formula & space group & system & method & remark & CBM effective mass [m₀] \\
\hline
B2 SrS & - & - & v2-sregTM & - & 0.37 \\
Ba5N2SeS & Cm & on the lattice of Sr5N2SeS & HLE17 & - & 0.63 \\
Al1 Cu1 Te2 & I$\bar{4}$2d, No. 122 & uniaxial strain ε = -1.5% along [001] & HSE06 & - & 0.14 \\
Al3 Ga1 In6 P10 & Pm, No. 6 & -4.5% isotropic strain within the (100) plane & HSE06 & - & 0.37 \\
Al1 B3 N4 & Amm2, No. 38 & - & GFN1-xTB (tight binding) & - & 1.27 \\
1T-HfSe$_{2}$ & - & uniaxial strain ε = +1.5% along [0001] & vdW-DF2 & - & 0.56 \\
PtSe2O8 & C2/m & - & TM & - & 2.64 \\
O3 S1 Sn1 & P2$_{1}$/m, No. 11 & at the lattice parameters of PbSO$_{3}$ & TPSS & - & 0.62 \\
O4 Ru1 & C2/c, No. 15 & +1% isotropic strain within the (001) plane & LDA & - & 2.32 \\
Ga1 N4 Y3 & C2/m, No. 12 & - & r²SCAN & - & 0.33 \\
Mg5 Se3 Te3 Zn1 & P3m1, No. 156 & (11$\bar{2}$0) biaxial strain, ε$_{∥}$ = +1.5%, ε$_{⊥}$ = 0 & HLE17 & - & 0.23 \\
S & P2$_{1}$/c, No. 14 & P = 4 GPa & GLLB-SC & doubtful & 1.05 \\